crystal, symmetry, measured, theory, result
Ga2SiO5, "Pnnm, No. 58", -, hybrid DFT (HSE06), calculated min. direct gap 5.40 eV; calculated E_g^SOC 5.40 eV
K2La(NO3)5·2H2O, "Fdd2, No. 43", -, hybrid DFT (HSE06), calculated min. direct gap 5.62 eV; calculated E_g^SOC 5.62 eV
ScAlO3, "P6_3/mmc, No. 194", -, DFT (r2SCAN), calculated min. direct gap 5.13 eV
ordered MgTe0.5Se0.5, "I-42d, No. 122", -, hybrid DFT (HSE06), calculated min. direct gap 3.27 eV
NaAlHfO4, "Pnma, No. 62", -, hybrid DFT (HSE06), calculated min. direct gap 6.12 eV; calculated E_g^SOC 6.07 eV; theoretical density 5.72 g/cm3; energy above the convex hull of competing phases 46 meV per atom
InAlO3, "R-3, No. 148", -, hybrid DFT (HSE06), calculated min. direct gap 4.54 eV; calculated E_g^SOC 4.33 eV
ZnSn3O7, P-1, -, hybrid DFT (HSE06), calculated min. direct gap 2.92 eV; calculated E_g^SOC 2.87 eV
Zn2InO2(BO3), Pbam, -, hybrid DFT (HSE06), calculated min. direct gap 3.98 eV
MgUHf22O24N16, Pm, -, r²SCANh, calculated min. direct gap 2.74 eV; theoretical density 8.96 g/cm3; energy above the convex hull of competing phases 30 meV per atom
2H-WS2, P63/mmc, "smallest direct gap = 1.98 eV (300 K, A exciton transition energy, exciton binding not added)", hybrid DFT (HSE06), calculated min. direct gap 2.24 eV
LaI2Cl, "P2_1/m, No. 11", -, r²SCAN+rVV10, calculated min. direct gap 2.77 eV
NaBa2Ca2B3N6, "C2/m, No. 12", -, hybrid DFT (HSE06), calculated min. direct gap 3.62 eV; calculated E_g^SOC 3.46 eV
HgBeF4, "Pmn2_1, No. 31", -, hybrid DFT (HSE06), calculated min. direct gap 5.05 eV; calculated E_g^SOC 4.11 eV
Na2Mg2NiGa4Al18Ti2O41, R3m, -, hybrid DFT (HSE06), calculated min. direct gap 3.22 eV
Ba2AlPS2, "Pnma, No. 62", -, hybrid DFT (HSE06), calculated min. direct gap 2.02 eV; theoretical density 4.03 g/cm3
KSnPS4, "P2_1, No. 4", -, hybrid DFT (HSE06), calculated min. direct gap 2.78 eV; calculated E_g^SOC 2.70 eV